Calculated properties

Task: estimate the r2SCAN result for the CuAu-type PtNi(101) surface (remark: on (101), with the saddle 0.48 eV below the gas).
Answer: ΔE‡_diss from H2S(g) (r²SCAN) 0.00 eV

Q: What does r2SCAN give for the Pd2Ca5Sb(001) surface (space group No. 140) (remark: on the Sb side of (001), with the saddle 0.54 eV below the gas)?
A: The ΔE‡_diss from H2S(g) (r²SCAN) is 0.00 eV.

Q: What does r2SCAN give for the (211) surface of TmNiB4 (space group Pbam) (remark: on (211))?
A: The ΔE‡_diss from H2S(g) (r²SCAN) is 0.00 eV.

Q: What does r2SCAN give for the Ga3Pd2Sr(100) surface (space group No. 63) (remark: on the SrGa side of (100), with the saddle 0.51 eV below the gas)?
A: The ΔE‡_diss from H2S(g) (r²SCAN) is 0.00 eV.